Simulation summary

## amorphous Nb2O5, reaction Nb-O + CH3OH → Nb-OCH3 + H-O of one molecule with one Nb-O bond, at one 2.05 Å bond picked as typical, with the attacked Nb bonded to 7 O, and the leaving O to 2 Nb at an angle of 110° to the bond, at the transition state
r2SCAN+rVV10 results
remark: a learned potential made the glass; other bonds change too; the attacked bond doesn't fully break
net Bader charge of the niobium atom under attack: 2.83 e
net atomic charge of the leaving O from Bader analysis: -1.17 e
partial charge (Bader) on the molecule's O: -1.18 e
q_Bader(transferred H): 0.62 e